First-principles data

compound & symmetry & case & method & remark & result \\
\hline
Hg2ZnSTe2 & I-4m2 & Se substituting for S, 1 in 5 & PET-OMat-S (machine-learned potential) & - & substitution energy E$_{sub}$ -0.19 eV \\
Pb$_{4}$Cd$_{2}$Se$_{5}$Te & P$\bar{3}$m1, No. 164 & neutral Pb$_{Se}$ (site 1 of 3), 36-atom simulation cell & r2SCAN meta-GGA & - & calculated widest gap in the density of states around E$_{F}$ 0.241 eV; calculated E$_{LUMO}$ − E$_{HOMO}$ 0.000 eV \\
MnWO4 & Cmcm & neutral W vacancy, 36-atom cell & PBEsol+DMFT & not the ground state & largest long-lived d-shell local moment in the paramagnetic state 4.831 Bohr magnetons; largest unscreened (instantaneous) d-shell local moment 4.848 Bohr magnetons \\
strontium zincate(100) & Pna2$_{1}$, No. 33 & 9.4 Å thick layer & r2SCAN meta-GGA & - & ionisation energy 3.69 eV \\